TiSiC2 (space group P-4m2) | HSE | calculated band-gap energy: 1.07 eV